Q: What does hybrid DFT (HSE06) give for the Na_Mg-N_O complex in MgO (ground-state structure at each charge state q) (remark: not checked against measurements)?
A: The relaxation volume (charge state +3, electron reservoir at the VBM) is 25.6 Å^3 and the relaxation volume for q = +3, EF at the CBM is 56.6 Å^3.

Task: estimate the hybrid DFT (HSE06) result for the Naᵢ-Zn_Si complex in Si (charge 0, spin 1/2, about Cs symmetry, nucleus: Si with 3 Si at 2.33 to 2.41 Å, 1 Zn at 2.71 Å and 1 Na at 2.77 Å, with the most spin) (remark: probably depends on the cell's size).
Answer: Voronoi spin population of the atom 0.314 electrons, atomic s spin population ρs (PAW sphere) 0.014 electrons, Np↑ − Np↓ in the atom's PAW sphere 0.123 electrons and d contribution to the site's PAW-sphere spin magnetisation 0.001 electrons